Computed values

| Compound | Symmetry | Case | Method | Result | experiment |
|---|---|---|---|---|---|
| YB2 | I4/mmm | - | r²SCAN | electronic density of states near the Fermi level (within about 0.2 eV) 0.546 states/eV per atom; ⟨v_F⟩ 5.364 10⁵ m/s | - |
| LaTaNbCu2 | I-4m2 | in the unit cell of LaTaNbIr2 | LDA | electronic density of states near the Fermi level (within about 0.2 eV) 1.358 states/eV per atom | - |
| L21 CrCo2Al | - | +2% isotropic strain within the (001) plane | r²SCAN | electronic density of states near the Fermi level (within about 0.2 eV) 0.657 states/eV per atom; ⟨v_F⟩ 1.963 10⁵ m/s; spin polarisation of the electronic states near the Fermi level 87.55 %; maximum local spin moment 1.613 μB; strain-induced change in total energy 7.949 meV per atom; mean biaxial stress (tension positive) 5.404 GPa | - |
| Mo3Co2Ni | P-6m2 | in the unit cell of Mo3Ru2Ni | WC | electronic density of states near the Fermi level (within about 0.2 eV) 1.101 states/eV per atom; spin polarisation of the electronic states near the Fermi level -10.38 %; maximum local spin moment 0.729 μB | - |
| Rh | P63/mmc | -2% biaxial strain in the (0001) plane | optB88-vdW | electronic density of states near the Fermi level (within about 0.2 eV) 1.376 states/eV per atom | - |
| WS | I41md | on the lattice of NbS | GGA-PBEsol | electronic density of states near the Fermi level (within about 0.2 eV) 0.760 states/eV per atom; ⟨v_F⟩ 4.149 10⁵ m/s; Drude ħω_p (rms average over x, y and z) 5.354 eV; intraband plasma frequency ω_p (E ∥ ab) 5.984 eV; c-axis Drude plasma frequency 3.794 eV; orientation-averaged ρλ product 8.232 10⁻¹⁶ Ω m² | - |
| YTiCu2 | P4/mmm | - | HSE | electronic density of states near the Fermi level (within about 0.2 eV) 0.508 states/eV per atom; spin polarisation of the electronic states near the Fermi level -10.52 %; maximum local spin moment 1.100 μB | - |
| B2 CoFe | Pm-3m | - | HSE | electronic density of states near the Fermi level (within about 0.2 eV) 0.141 states/eV per atom; spin polarisation of the electronic states near the Fermi level 76.64 %; maximum local spin moment 3.342 μB | ordered moment 3.05 μB (ordered CsCl type, for Fe, approximate) |